Computed values

According to HSE06 on r²SCAN+rVV10 geometries, Ce on the Al site at the 180° domain boundary on the (10-10) plane in wurtzite AlN (IDB* (zigzag) domain wall, total defect charge q = +1, one per 93 Å² of wall area) (remark: not checked against measurements; uncorrected for its images' field, which can attract the wall) has a defect binding energy at the domain wall, where positive values favor binding of 0.060 eV and a defect energy offset between the two domains, magnitude of 0.001 eV.
At the scalar-relativistic r²SCAN level, a free pair of neutral carbon and technetium atoms (classical trajectories on the repulsive branch of the lowest potential curve found, at the stated c.m. energy) (remark: not checked against measurements) shows a momentum-transfer cross section at 100 eV of 2.35 Å², a momentum-transfer cross section at 300 eV of 1.43 Å², a momentum-transfer cross section at 1000 eV of 0.680 Å² and a momentum-transfer cross section at 3000 eV of 0.299 Å².
At the DFT (r2SCAN) level, F trapped at a vacancy of Al in CoAl [Pm-3m] (F next to 4 Al and 1 Co, one Co atom moved from its own site to a site of Al, including the vacancy's formation, F taken from HF with release of H2, removed Al referred to the pure element) (remark: not checked against measurements; run without spin, though r2SCAN would give the crystal moments; run without spin, though it lies lower with spin) shows a solution energy without ZPE correction of 4.93 eV and a ZPE-corrected solution energy of 4.85 eV.
According to HSE06 (relaxed in HSE06), interstitial O in amorphous In-Ga-Zn oxide (In:Ga:Zn = 3:1:1) (at a site where it rests at charge 0 as a peroxide ion, with O bonded to Zn at 1.96 Å, In at 2.22 Å, In at 2.26 Å, and O bonded to Ga at 2.03 Å, Zn at 2.05 Å, In at 2.59 Å, Fermi level at the conduction band minimum, against ½O2) (remark: a learned potential made the glass; not checked against measurements, and a related check on crystals missed; one site in one model) has a formation energy of the defect in the 0 charge state of 0.96 eV and a formation energy of the defect in the -2 charge state of -0.81 eV.
According to rev-vdW-DF2, the elementary step *CH<sub>3</sub>C(O)CHC(CH<sub>2</sub>)O → *CH<sub>3</sub>C(O)CHCCH<sub>2</sub> + *O over Sc/Si-terminated ScSi(010) (lattice parameters ordered c < a < b) (remark: this method missed its lab check; the program warned about an electronic state) has a transition-state energy relative to the adsorbed reactant of 1.23 eV.
At the DFT-PBEsol level, monoclinic (P21/c) HfO2 with Er on 18.8% of the cation sites and compensating vacancies on 4.69% of the O sites (stress-free, one quasi-random Hf26Er6O61 cell) (remark: not checked against measurements; the polar phase is strongly distorted) shows an energy difference from the polar Pca2_1 phase, E − E(Pca2_1) of -18.8 meV per formula unit.
At the PBE0-D3(BJ)/SMD//B3LYP-D4 level, the aqueous cleavage of the Sb-O bond of Sb(OH)2-OSb(OH)2 (a cluster model of the native oxide of a III-V compound of Sb) by F⁻ (3 added explicit waters, c(etchant) = 1 mol/L, associative path instead of the lowest path located) (remark: this method missed its lab check; rough, as a constrained structure stands in for a saddle) shows a Gibbs energy of activation at 25 °C taken as the largest increase from the reactants or any preceding minimum of 64.1 kJ mol⁻¹.
At the r²SCAN+rVV10 level, Mo_4/TiO<sub>2</sub>(110) (rutile, clean surface) (without surface reaction) (remark: this method missed its lab check; depends on the slab's thickness) shows an energy of the heaped or upright form less the flat-lying form of 0.54 eV.
According to ωB97M-V without VV10//ωB97X-D3(BJ), gaseous Al(acac)2 (name: bis(acetylacetonato)aluminium) (remark: not checked against measurements) has an average static electronic dipole polarizability of 25.0 Å^3.
According to r²SCAN+rVV10, Sb-substituted wurtzite GaN (33.3% cation-site substitution) (fully relaxed, single Ga<sub>32</sub>Sb<sub>16</sub>N<sub>48</sub> SQS) (remark: this method missed its lab check) has an in-plane optical dielectric constant (perpendicular to c) of 8.39 and an ion-clamped dielectric constant parallel to c of 9.61.
At the HSE06 (partly with r²SCAN force constants) + T-matrix and Boltzmann transport level, Hf replacing Ga (Hf<sub>Ga</sub>) in zinc-blende gallium(III) arsenide (defect charge +1, carrier-phonon scattering not included) (remark: the same calculation in r2SCAN missed its lab check on dopants that give free carriers; the defect's scattering is probably a little low; from a small supercell, whose images affect the defect strongly) shows a lattice contribution to the thermal conductivity at 300 K with 1 × 10¹⁷ defects per cm³ of 46.1 W/mK, a κ<sub>ph</sub> (T = 300 K, n<sub>def</sub> = 1 × 10¹⁸ cm⁻³) of 45.0 W/mK, a phonon thermal conductivity at 300 K and a defect density of 1 × 10¹⁹ cm⁻³ of 38.6 W/mK, a lattice contribution to the thermal conductivity at 300 K with 1 × 10²⁰ defects per cm³ of 23.1 W/mK and a lattice part of the thermal conductivity at 300 K with 1 × 10²¹ defects per cm³ of 8.89 W/mK.
According to dielectric-dependent range-separated hybrid r²SCAN, P-for-S substitution in a freestanding 1T-phase SnS<sub>2</sub> monolayer (remark: the defect holds the carrier little better than the perfect sheet does; such values missed their lab check) has an ε(+2/+1) − E<sub>v</sub> of 0.56 eV, an E<sub>c</sub> − ε(+2/+1) of 3.03 eV and a defect level ε(+2/+1) with respect to the vacuum level of -7.47 eV.